Computed values

Calculations on the electron-attachment-induced cleavage of vapor-phase AsOCl<sub>3</sub> into neutral AsCl<sub>3</sub> and the atomic oxygen anion with CCSD(T)//ωB97X-D3(BJ) (remark: not checked against measurements) yield a thermochemical threshold at 0 K of 1.74 eV. With ωB97M-V//ωB97X-D3(BJ), we obtain for the gas-phase ion-pair formation e⁻ + Co(MeCp)2 → Co(MeCp)⁺ + MeCp⁻ + e⁻ (remark: not checked against measurements) a thermochemical threshold at 0 K of 8.55 eV. Calculations on the gas-phase dissociative electron attachment e⁻ + SeH(SiMe3) → SeH⁻ + SiMe3 with CCSD(T)//ωB97X-D3(BJ) (remark: not checked against measurements) yield a thermochemical threshold at 0 K of 1.39 eV. With ωB97M-V//ωB97X-D3(BJ), we obtain for the gas-phase dissociative electron attachment e⁻ + GeH3(tBu) → GeH2(tBu) + H⁻ (remark: not checked against measurements) a thermochemical threshold at 0 K of 2.80 eV. Calculations on the ion-pair process e⁻ + ZrCl<sub>4</sub>(OH<sub>2</sub>) → [ZrCl<sub>4</sub>]⁻ + [H<sub>2</sub>O]⁺ + e⁻ (gas phase) with PBE0-D3(BJ)//ωB97X-D3(BJ) (remark: not checked against measurements) yield a thermochemical threshold at 0 K of 11.40 eV. Calculations on the gas-phase dissociative electron attachment e⁻ + ZnEt(OSiH3) → ZnEt + SiH3O⁻ with r²SCAN-D4//ωB97X-D3(BJ) (remark: not checked against measurements) yield a thermochemical threshold at 0 K of 1.34 eV. With ωB97M-V//ωB97X-D3(BJ), we obtain for the gas-phase reaction e + WO<sub>2</sub>H<sub>2</sub> → WO<sub>2</sub>H + H⁺ + 2e (remark: not checked against measurements) a thermochemical threshold at 0 K of 16.89 eV. With r²SCAN-D4//ωB97X-D3(BJ), we obtain for the gas-phase dissociative ionization e⁻ + WCp(CO)(NO) → WCp(NO)⁺ + CO + 2 e⁻ (remark: not checked against measurements; the double hybrid and the other functionals disagree; a ground state's spin is unsure) a thermochemical threshold at 0 K of 9.25 eV. With CCSD(T)//ωB97X-D3(BJ), we obtain for the gas-phase dissociative ionization e⁻ + BF3(OMe2) → BF2(OMe2) + F⁺ + 2 e⁻ (remark: not checked against measurements) a thermochemical threshold at 0 K of 24.78 eV. With r²SCAN-D4//ωB97X-D3(BJ), we obtain for the electron-attachment-induced cleavage of vapor-phase SiHFClBr into neutral SiFClBr and the atomic hydrogen anion (remark: not checked against measurements) a thermochemical threshold at 0 K of 3.05 eV. With ωB97M-V//ωB97X-D3(BJ), we obtain for the gas-phase dissociative electron attachment e⁻ + CuCl(NH3) → Cu(NH3) + Cl⁻ (remark: not checked against measurements) a thermochemical threshold at 0 K of 1.42 eV. Calculations on dissociative electron attachment to gas-phase TaHF<sub>2</sub> yielding TaF<sub>2</sub>⁻ + H with r²SCAN-D4//ωB97X-D3(BJ) (remark: not checked against measurements; a ground state's spin is unsure) yield a thermochemical threshold at 0 K of 2.06 eV. Calculations on the gas-phase dissociative electron attachment e⁻ + IrCp(CO)(NH3) → IrCp(NH3)⁻ (rearranged) + CO with r²SCAN-D4//ωB97X-D3(BJ) (remark: not checked against measurements) yield a thermochemical threshold at 0 K of 2.82 eV. Calculations on the gas-phase dissociative ionization e⁻ + MgCl(NMe2) → Mg(NMe2)⁺ + Cl + 2 e⁻ with CCSD(T)//ωB97X-D3(BJ) (remark: not checked against measurements; a ground state's spin is unsure) yield a thermochemical threshold at 0 K of 11.82 eV. Calculations on the gas-phase dissociative ionization e⁻ + GaMe2(acac) → GaMe(acac) + CH3⁺ + 2 e⁻ (acac: acetylacetonato) with B2GP-PLYP-D3(BJ)//ωB97X-D3(BJ) (remark: not checked against measurements) yield a thermochemical threshold at 0 K of 13.11 eV. With r²SCAN-D4//ωB97X-D3(BJ), we obtain for the gas-phase ion-pair formation e⁻ + HCOOMe → O2CH⁻ + CH3⁺ + e⁻ (parent molecule: methyl formate) (remark: not checked against measurements) a thermochemical threshold at 0 K of 10.30 eV.